Calculated properties

PtSnSSe₃ (P3m1, #156), substitutional Sb impurity at the S site (Sb_{S}), 1 of 4 replaced by rSCAN => density of states within about 0.4 eV of the Fermi energy 0.187 states/eV per atom
lutetium platinum cobalt antimonide Lu₂PtCoSb₂ (R3m, #160) by DFT-PBEsol => density of states within about 0.4 eV of the Fermi energy 0.608 states/eV per atom